r2SCAN+U gives CaCoTe2O8 (Cmmm) a shear modulus G of 60.5 GPa, a Young's modulus of 158 GPa, a Poisson ratio of 0.31, a density of 5.44 g/cc, a K of 122 GPa and a universal anisotropy factor AU of 4.1. HSE06 predicts that F12Fe2Pb3 (P-1) has a maximum magnitude of the atomic-sphere moment μ(Fe) of 4.10 Bohr magnetons and a maximum magnitude of the atomic-sphere moment μ(F) of 0.11 Bohr magnetons.